DFT results

## ordered PbZr0.5Ti0.5O3 (#8), H dopant on an O site (HO) (next to 2 Zr), 1 of 18 replaced
r²SCANh results
calculated maximum gap around the Fermi energy: 2.489 eV
net μ_spin per cell: 1 μ_B
maximum site-projected spin moment: 0.654 μ_B

## Ti-Zn-Al compound Ti3ZnAl2 (#123), (110) surface, 7.9 Å thick film
DFT (LDA) results
density of electronic states g(E) within roughly 0.2 eV on either side of the Fermi level: 1.156 states/eV per atom

## MoNbS3Se (#1)
r²SCAN-L results
calculated E_g: 0.00 eV

## Li2UBr6 (C2/m)
PET-OMat-S (machine-learned potential) results
mean atomic volume: 32.4 Å³/atom

## ScAgGe (P-6m2), (11-20) surface, 4.3 Å film
DFT (r2SCAN) results
electron work function: 4.17 eV

## Ti5Ru6Zn (Immm)
OFR2 results
density of electronic states g(E) within roughly 0.4 eV on either side of the Fermi level: 0.525 states/eV per atom

## YCuP (yttrium copper phosphide) (#187), (11-20) surface, 7.8 Å thick film
DFT (PBEsol) results
electron work function: 3.88 eV

## Mg-Sc-Zn compound Mg3ScZn8 (#156)
MS1 results
density of electronic states g(E) within roughly 0.4 eV on either side of the Fermi level: 0.337 states/eV per atom